According to LDA+U+SOC, UO2Br [#63] (+0.8% strain applied along the [100] axis) has a maximum atom-resolved spin moment of 0.221 μ_B and a largest absolute orbital contribution to an atom's magnetic moment of 0.507 μ_B.

According to PBEsol, In4NPBi2 [#156] has a ρ_calc of 7.382 g/cm^3, a mean distance to the closest neighbouring atom of 2.583 Å, a lattice parameter along the a axis of 3.689 Å, a length of lattice vector c of 17.60 Å and an average Bi-site bond length (4 nearest neighbors) of 3.192 Å.

According to PET-OMat-S (machine-learned potential), La4PtZn2Pd [#25] (remark: without LO-TO splitting) has a maximum zone-center phonon frequency (no LO-TO splitting) of 152 cm⁻¹.

At the rVV10 level, C6H16Al2Cl4N2 [#2] (under an applied pressure of 1.5 GPa) shows a lowest zone-centre optic mode frequency (negative when imaginary) of 59.72 cm⁻¹.

According to r²SCAN, NbCu2Al [P4/mmm] has a lattice parameter along the a axis of 2.852 Å, a length of lattice vector c of 6.789 Å, a ρ_calc of 7.426 g/cm^3 and a mean distance to the closest neighbouring atom of 2.577 Å.

According to PET-MAD-S 1.6 (machine-learned potential), Mg3HgZn2S6 [#1] (Cm ordered phase, 40% dissimilar pairs) has a volume per atom of 22.2 Å^3/atom.

According to optB88-vdW, Ca5Ir3S12 [#189] has an electronic density of states near the Fermi level (within about 0.4 eV) of 0.674 states/eV per atom.

According to PBEsol, Ag3TeSe4 [#65] (-1% strain applied along the [001] axis) has a strain energy of 0.347 meV atom⁻¹ and a σ_uniaxial (tensile > 0) of -0.529 GPa.

At the r2SCAN+D3(BJ) level, C12H9NOS2 [#14] (under an applied pressure of 2 GPa) shows an orientationally averaged effective hole mass (harmonic average) of 1.466 mₑ.

At the r²SCAN level, CrAsSe [Pca21] (spins up-up-down-down) shows a net spin moment of 0.00 μB per atom.

According to rev-vdW-DF2, ReTe2 [P-6m2] has an electronic density of states near the Fermi level (within about 0.2 eV) of 0.896 states/eV per atom.

At the r²SCAN level, Ti3Fe2Pd [#123] (+3% (001) biaxial strain) shows a lattice parameter along the a axis of 2.978 Å, a length of lattice vector c of 9.482 Å, a ρ_calc of 7.143 g/cm^3, a mean distance to the closest neighbouring atom of 2.597 Å, a shortest Pd nearest-neighbour distance of 2.772 Å and a distance from Pd to its farthest first-shell neighbor of 2.978 Å.